Computed values

BaPtIn3 [I4mm, #107] | BLYP | ΔE_f -0.61 eV atom⁻¹
Mn2VO4 [C2/m, #12] | HSE06 (remark: not the ground state) | ΔE_f -2.15 eV atom⁻¹
In2Al2Te3S3 [Cm] | BEEF-vdW | ΔE_f -0.52 eV atom⁻¹
Pb3CdSTe3 [R3m, #160] | r²SCAN | ΔE_f -0.52 eV atom⁻¹
Si5GeP8 [R-3m, #166] | r2SCAN+rVV10 | ΔE_f 0.04 eV atom⁻¹
BaInAlGe2 [P3m1] | HSE06 | ΔE_f -0.39 eV atom⁻¹
TaTiMo2P4 [Pmm2] | r²SCAN | ΔE_f -0.91 eV atom⁻¹
MgCdHg2Se4 [I-42m, #121] | PBEsol | ΔE_f -0.53 eV atom⁻¹
LuAuO2 [P63/mmc, #194] | LDA | ΔE_f -2.48 eV atom⁻¹
NbZr3CN3 [Pmm2, #25] | PET-OMat-S (machine-learned potential) | ΔE_f -1.45 eV atom⁻¹
Pb3GeO [Imma, #74] | HSE06 | ΔE_f -0.11 eV atom⁻¹
ZrGeS3Se [Cmc21, #36] | HSE06+D3(BJ) | ΔE_f -1.08 eV atom⁻¹
Pb4GeSn3 [P-43m, #215] | AM05 (remark: doubtful: it includes the strain energy of another functional's geometry) | ΔE_f 0.21 eV atom⁻¹
SnZr3SeTe7 [Pm, #6] | r2SCAN+D3(BJ) | ΔE_f -0.87 eV atom⁻¹
MgBe2S3 [Cc, #9] | r²SCAN | ΔE_f -1.33 eV atom⁻¹
KSnH [P21/m, #11] | rSCAN (remark: doubtful: it includes the strain energy of another functional's geometry) | ΔE_f -0.26 eV atom⁻¹
BaAg2MoS4 [I222] | PBEsol (remark: not the ground state) | ΔE_f -0.69 eV atom⁻¹
Zn5SSe4 [I-4m2, #119] | PET-MAD-S 1.6 (machine-learned potential) | ΔE_f -0.90 eV atom⁻¹
ZnRu2B2 [P4/mbm, #127] | HSE06 | ΔE_f -0.28 eV atom⁻¹
Hf2GaP [P63/mmc, #194] | r²SCAN (remark: doubtful) | ΔE_f -0.91 eV atom⁻¹
Ag3In2GaS6 [C2/m, #12] | PBEsol (remark: doubtful: it relaxed to a cell whose proportions differ from the given one's by over 8%) | ΔE_f -0.39 eV atom⁻¹
Cd3SeTe2 [Immm] | r²SCAN | ΔE_f -0.47 eV atom⁻¹
AgIn2Sn [Cm, #8] | PBEsol | ΔE_f 0.03 eV atom⁻¹
Co4GaAl3 [Pmmm, #47] | PBEsol | ΔE_f -0.55 eV atom⁻¹
YZrCu2Ga2 [P-6m2, #187] | LDA | ΔE_f -0.55 eV atom⁻¹
LaTaO4 [C2/c] | r²SCAN | ΔE_f -3.52 eV atom⁻¹
pyrite-type PtN2 | MACE-MPA-0 (machine-learned potential) | ΔE_f 0.39 eV atom⁻¹
CsLiPtF6 [P312] | SevenNet-0 (machine-learned potential) | ΔE_f -2.11 eV atom⁻¹
CdSbS2Br [C2/m] | r2SCAN+rVV10+SOC | ΔE_f -0.75 eV atom⁻¹
Ru2GeGa [P4/mmm, #123] | HSE06 | ΔE_f -0.48 eV atom⁻¹
Ru10SiGe [C2/m, #12] | LAK (remark: doubtful: it includes the strain energy of another functional's geometry) | ΔE_f 0.06 eV atom⁻¹
LaAu2Si2 [I4/mmm] | MS2 (remark: doubtful: it includes the strain energy of another functional's geometry) | ΔE_f -0.61 eV atom⁻¹